Simulation summary

DFT-PBEsol run on ScTi2B6 in P6/mmm (remark: without LO-TO splitting) finished: top zone-centre optical mode = 892 cm^-1
DFT-PBEsol run on Mg3Pt2Cd2 in R-3m (remark: without LO-TO splitting) finished: top zone-centre optical mode = 312 cm^-1